DFT results

Calculations on the band of the Si-O stretch of OH bonded to Si (mixed with the bend of OH bonded to Si; motion of the slab's own bonds; the lower in wavenumber of 2 such; 2 modes per cell) at the reacting site before the step O-MoOCl3* + H2O → O-MoOCl2(OH)* + HCl (earlier: MoOCl4 binds at O-H and loses Cl as HCl) on low-cristobalite SiO2(101) (single-silanol coverage: 4.9 nm⁻²) (1.6 nm² per periodic cell) with rev-vdW-DF2 yield a mean length of the stretching bonds of 1.645 Å.
With DFT-PBEsol, we obtain for the band of the Si-N stretch of NH2 bonded to Si (mixed with the motion of the slab's own bonds; the higher in wavenumber of 2 such; 4 modes per cell) at the reacting site before the step N-H* + SiMe3(NMe2) → N-SiMe3* + HNMe2 on a-Si3N4 with 4.3 NH2 sites/nm² and 4.3 NH sites/nm² (1.2 nm² per periodic cell) (remark: one small patch, and a learned potential made the glass) a mean length of the stretching bonds of 1.737 Å.
With rev-vdW-DF2, we obtain for the band of the antisymmetric Ru-O stretch of O bonded to four Ru (the lower in wavenumber of 2 such; one mode per cell) at the reacting site after the step RuCp2 → Ru(C5H5)* + C5H5* on Ru(0001), with a quarter layer of O in hcp hollows (2×2) (1.0 nm² cell) (remark: another conformer than in r2SCAN+rVV10; the product may have lower forms) a mean length of the stretching bonds of 2.061 Å.
Calculations on the band of the Hf-Cl stretch of Cl bonded to two Hf (one mode per cell) at the reacting site after the step O-H* + HfCl4 → O-HfCl3* + HCl on hydroxylated monoclinic HfO2(001) (bridging OH density 7.6 nm⁻²) (1.1 nm² per periodic cell) with r2SCAN+rVV10 (remark: the product may have lower forms) yield a mean length of the stretching bonds of 2.425 Å and a Cartesian force constant between the bond's two atoms (along the bond) of 8.3 eV/Å².
Calculations on the band of the C-C stretch of CH bonded to two C and two Mo (mixed with the bend of CH bonded to two C and three Mo; bend of CH bonded to two C and two Mo; one mode per cell) at the reacting site after the step Pt(MeCp)Me3 → Pt(MeCp)Me2* + Me* on clean Mo(110) (1.1 nm² per periodic cell) with DFT-PBEsol (remark: other bonds also changed, which the equation doesn't show; the product may have lower forms) yield a mean length of the stretching bonds of 1.529 Å.
Calculations on the band of the O-H stretch of hydrogen-bonded OH bonded to two Al (the higher in wavenumber of 2 such; one mode per cell) at the reacting site after the step O-H* + HfCl4 → O-HfCl3* + HCl on a-Al2O3 surface at a coverage of 7.2 OH/nm² (1.1 nm² per periodic cell) with rev-vdW-DF2 (remark: one small patch, and a learned potential made the glass; other bonds also changed, which the equation doesn't show; the product may have lower forms) yield a mean length of the stretching bonds of 0.994 Å.
With rev-vdW-DF2, we obtain for the band of the Ge-H stretch of GeH2 bonded to C and Si (the lower in wavenumber of 2 such; one mode per cell) at the reacting site after the step GeH3CH3(g) → GeH2CH3* + H* (at the two atoms of one dimer (bare Si and bare Si)) on clean Si(001)-2×1 (2.4 nm² cell) (remark: the product may have lower forms) a mean length of the stretching bonds of 1.552 Å.